compound, system, method, "R(H-H) in the transition-state geometry, new bond [Å]", "transition-state interatomic distance of the Si–H bond broken in the reaction, smaller of two values [Å]", "R(Si-H) in the transition-state geometry, longer of the two bonds broken [Å]", lower bound on the imaginary mode frequency at the first-order saddle point [cm^-1]
"H-covered Ge(001)-2×1, with its top layer of Si", "reaction H* + H* → H2(g) (recombinative desorption) with one atom from each of two neighbouring top atoms that aren't dimerised (SiH-H and SiH-H), 2.56 nm² cell", r²SCAN+rVV10, 0.77, 2.53, 2.56, 366